Computed values

r2SCAN meta-GGA predicts that Ti6InGa2 in C2/m has a computed bandgap of 0.00 eV. r2SCAN meta-GGA gives ZrRhSi in Pnma, orthorhombic a magnetization M of 0.00 μB per atom. r2SCAN meta-GGA gives Ag(i) in germanium dioxide in Cm, monoclinic (remark: may include the filling of a band) an interstitial silver binding energy of -1.06 eV. r2SCAN+rVV10 gives Ba10Ge2O11 in R-3m, rhombohedral a mean atomic volume of 20.8 Å^3/atom. DFT-LDA predicts that LuIr3Ge2 in Imma has a mean atomic volume of 16.2 Å^3/atom. band alignment in G0W0 (on r2SCAN's bands) gives the (001) surface of Hg(HF2)F·H2O in P21/m a quasiparticle ionisation energy (IE) from G_0W_0 of 11.08 eV and an electron affinity χ of the lowest-energy surface from G_0W_0 of 5.47 eV. r2SCAN meta-GGA predicts that Pt3Te8 in R-3, rhombohedral has a magnetization M of 0.00 μB per atom. HSE06 hybrid DFT gives NdTbGaAlO6 in P-1, triclinic an electronic part of the relative permittivity (εel) of 3.99, a frequency of the lowest Γ-point optical mode of 94 cm-1 and an ω_max(Γ) with LO–TO splitting of 723 cm-1.